HSE06 on r²SCAN geometries gives an O atom (bonded to 3 In at 2.09 to 2.16 Å) in amorphous In-Zn oxide (In:Zn = 5:1) (defect-free, quenched sample 2) (remark: such values missed their lab check; a learned potential made the glass) a nuclear quadrupole coupling constant C_Q of ¹⁷O of -2.00 MHz.
HSE06 on r²SCAN geometries predicts that an O atom (bonded to 2 Ga and 1 Zn at 1.84 to 1.98 Å) in melt-quenched amorphous InGaZnO₄ (quench rate 3 K/ps) (quenched structure 3, no defects) (remark: such values missed their lab check; a learned potential made the glass) has a nuclear quadrupole coupling constant C_Q of ¹⁷O of 4.86 MHz.
HSE06 on r²SCAN geometries predicts that an O atom (bonded to 3 In and 1 Zn; 3.35 Å from the defect) at interstitial H (charge -1; as a hydroxyl; nearest metals In at 2.6 Å, In at 2.8 Å, Zn at 2.8 Å, In at 2.9 Å and Zn at 3.0 Å) in amorphous In-Ga-Zn oxide (In:Ga:Zn = 4:2:3) (remark: such values missed their lab check; a learned potential made the glass; it may ionize in a larger cell; metals trap two of the electrons, and in HSE06 such forms are almost never as stable as charge +1) has a nuclear quadrupole coupling constant C_Q of ¹⁷O of 2.78 MHz.
HSE06 on r²SCAN geometries predicts that an O atom (bonded to 1 Ga and 3 Zn at 1.87 to 2.01 Å) in non-crystalline In–Ga–Zn oxide with [In]:[Ga]:[Zn] = 1:1:4 (quenched structure 1, no defects) (remark: such values missed their lab check; a learned potential made the glass) has a nuclear quadrupole coupling constant C_Q of ¹⁷O of 2.51 MHz.
HSE06 on r²SCAN geometries gives an O atom (bonded to 2 In and 1 Zn; 3.75 Å from the defect) at an O vacancy holding two H (charge +2; as one H on metal and a hydroxyl; the missing O was bonded to 2 In, 1 Ga and 1 Zn; nearest metals Zn at 1.9 Å, In at 2.2 Å, Ga at 2.4 Å, In at 2.6 Å and Zn at 3.2 Å) in amorphous In-Ga-Zn oxide (In:Ga:Zn = 2:1:2) (remark: such values missed their lab check; a learned potential made the glass) a nuclear quadrupole coupling constant C_Q of ¹⁷O of 5.30 MHz.
r2SCAN gives an O atom (neighbours Zn at 1.88 Å (which has 4 O), Zn at 1.90 Å (4 O), In at 2.13 Å (5 O); 3.12 Å from the defect) at an O vacancy holding one H (charge -1; as H on metal; the missing O was bonded to 1 In, 1 Ga and 2 Zn; nearest metals Zn at 2.1 Å, In at 2.3 Å, Zn at 2.3 Å, Ga at 2.5 Å and Ga at 3.4 Å) in non-crystalline In–Ga–Zn oxide with [In]:[Ga]:[Zn] = 1:1:2 (remark: such values missed their lab check; a learned potential made the glass; metals trap two of the electrons, and in HSE06 such forms are almost never as stable as charge +1; includes a lasting rearrangement of the glass) a nuclear quadrupole coupling constant C_Q of ¹⁷O of 3.32 MHz and an EFG asymmetry parameter η of 0.74.
r2SCAN predicts that an O atom (bonded to 4 Ga at 1.93 to 2.17 Å) in amorphous Ga2O3 (defect-free, quenched sample 3) (remark: such values missed their lab check; a learned potential made the glass) has a nuclear quadrupole coupling constant C_Q of ¹⁷O of 3.40 MHz and an EFG asymmetry parameter η of 0.50.
r2SCAN gives an O atom (bonded to 1 Ga and 3 Zn; 3.29 Å from the defect) at interstitial H (charge -1; as a hydroxyl; nearest metals Zn at 2.4 Å, Zn at 2.4 Å, Zn at 2.4 Å, Ga at 2.9 Å and Zn at 2.9 Å) in a-GaZnO (Ga:Zn = 1:5) (remark: such values missed their lab check; a learned potential made the glass; metals trap two of the electrons, and in HSE06 such forms are almost never as stable as charge +1) a nuclear quadrupole coupling constant C_Q of ¹⁷O of -1.97 MHz and an EFG asymmetry parameter η of 0.89.
r2SCAN predicts that an O atom (bonded to 2 In, 1 Ga and 1 Zn; 2.84 Å from the defect) at interstitial H (charge +1; as a hydroxyl; nearest metals Zn at 2.2 Å, Ga at 2.5 Å, In at 2.7 Å, In at 2.7 Å and In at 2.7 Å) in non-crystalline In–Ga–Zn oxide with [In]:[Ga]:[Zn] = 5:1:3 (remark: such values missed their lab check; a learned potential made the glass; the structure isn't a minimum in HSE06) has a nuclear quadrupole coupling constant C_Q of ¹⁷O of 2.77 MHz and an EFG asymmetry parameter η of 0.16.
HSE06 on r²SCAN geometries predicts that an O atom (bonded to 5 In at 2.25 to 2.44 Å) in amorphous In₂O₃ (quenched structure 3, no defects) (remark: such values missed their lab check; a learned potential made the glass) has a nuclear quadrupole coupling constant C_Q of ¹⁷O of 2.83 MHz.
LAK on r²SCAN geometries predicts that an O atom (bonded to 3 In; to 3 In and 1 Ga without the defect; 2.59 Å from the defect) at interstitial H (charge -1; as a hydroxyl; nearest metals Ga at 2.4 Å, Ga at 2.5 Å, In at 2.7 Å, In at 2.7 Å and Ga at 2.7 Å) in a-InGaO (In:Ga = 1:1) (remark: such values missed their lab check; a learned potential made the glass; metals trap two of the electrons, and in HSE06 such forms are almost never as stable as charge +1; includes a lasting rearrangement of the glass) has a nuclear quadrupole coupling constant C_Q of ¹⁷O of 3.34 MHz.
LAK on r²SCAN geometries gives an O atom (bonded to 3 In and 1 Zn at 2.04 to 2.28 Å) in amorphous In-Zn oxide (In:Zn = 1:1) (defect-free, quenched sample 3) (remark: such values missed their lab check; a learned potential made the glass) a nuclear quadrupole coupling constant C_Q of ¹⁷O of -1.91 MHz.
HSE06 on r²SCAN geometries predicts that an O atom (of a hydroxyl; neighbours Zn at 1.99 Å (which has 4 O), Zn at 2.04 Å (3 O), In at 2.40 Å (6 O); H at 0.995 Å; 1.0 Å from the defect) at interstitial H (charge -1; as a hydroxyl; nearest metals Zn at 2.4 Å, Zn at 2.4 Å, Zn at 2.5 Å, In at 2.8 Å and In at 2.9 Å) in non-crystalline In–Ga–Zn oxide with [In]:[Ga]:[Zn] = 3:1:2 (remark: such values missed their lab check; a learned potential made the glass; metals trap two of the electrons, and in HSE06 such forms are almost never as stable as charge +1) has a nuclear quadrupole coupling constant C_Q of ¹⁷O of -4.28 MHz and an EFG asymmetry parameter η of 0.34.
LAK on r²SCAN geometries predicts that an O atom (bonded to 4 Zn; 3.61 Å from the defect) at interstitial H (charge -1; as H on metal; nearest metals Ga at 1.5 Å, Zn at 2.2 Å, Zn at 2.3 Å, Zn at 2.9 Å and Zn at 3.4 Å) in a-GaZnO (Ga:Zn = 1:2) (remark: such values missed their lab check; a learned potential made the glass; usually not the lowest form at this charge) has a nuclear quadrupole coupling constant C_Q of ¹⁷O of -1.93 MHz.
LAK on r²SCAN geometries gives an O atom (bonded to 1 In and 2 Ga; 3.94 Å from the defect) at an O vacancy holding one H (charge +1; as H on metal; the missing O was bonded to 2 In and 2 Ga; nearest metals Ga at 2.1 Å, In at 2.2 Å, In at 2.2 Å, Ga at 2.4 Å and In at 3.5 Å) in non-crystalline In–Ga–Zn oxide with [In]:[Ga]:[Zn] = 3:2:1 (remark: such values missed their lab check; a learned potential made the glass) a nuclear quadrupole coupling constant C_Q of ¹⁷O of 2.72 MHz.
HSE06 on r²SCAN geometries predicts that an O atom (bonded to 2 In and 2 Ga; 2.44 Å from the defect) at interstitial H (charge +1; as a hydroxyl; nearest metals Ga at 2.3 Å, Ga at 2.4 Å, Ga at 2.6 Å, Zn at 2.7 Å and In at 2.7 Å) in non-crystalline In–Ga–Zn oxide with [In]:[Ga]:[Zn] = 2:2:1 (remark: such values missed their lab check; a learned potential made the glass) has a nuclear quadrupole coupling constant C_Q of ¹⁷O of -2.75 MHz.